DFT-PBEsol run on rs-AlN with 6.25 cation% Mg and 2.08 cation% Mo, stress-free, one quasi-random Al44Mg3MoN48 cell (remark: not checked against measurements) finished: cell parameter a = 4.070 Å
HSE06 on r²SCAN geometries run on a-In-Zn-O (cation ratio In:Zn = 1:3), In atom (bonded to 6 O; 3.24 Å from the defect) at an O vacancy (charge +2; the missing O was bonded to 1 In and 3 Zn; nearest metals Zn at 2.3 Å, In at 2.3 Å, Zn at 2.6 Å, Zn at 2.7 Å and Zn at 2.7 Å) (remark: such values missed their lab check, which had only other elements; a learned potential made the glass; the sign means little, as η is near 1) finished: indium-115 quadrupolar coupling C_Q = 195 MHz